DFT results

According to WC, zinc blende ZnO has a relative energy vs. the wurtzite polymorph of 7.06 meV per atom.

At the DFT (LDA) level, hexagonal CdS (space group P6₃/mmc) (remark: doubtful: it includes the strain energy of another functional's geometry) shows a relative energy vs. the wurtzite polymorph of 123.5 meV per atom.